## LaO9Ta3 (space group C2/m)
DFT-PBEsol results
shortest La nearest-neighbour distance: 2.601 Å
longest center-to-vertex distance in the La coordination polyhedron: 2.797 Å